Simulation summary

[PBEsol ΔSCF on r2SCAN+rVV10 geometries] silanol-terminated SiO2 (α-cristobalite, (101) face) with 4.9 single ≡Si–OH sites per nm², C atom (in C4H9AlO; bonded to 3 H and Al) of the adsorbed product of the step O-AlMe(OiPr)* + H → O-AlMe(OCMe2)* + H2 (earlier: AlMe2(OiPr) monomer binds at O-H and loses Me as CH4), coverage 0.61 per nm² (remark: its lab check passed, but had no case like this; the product may have lower forms): C 1s binding energy (referenced to the vacuum level of the adsorbate-free surface, calibrated to one measured line) = 289.09 eV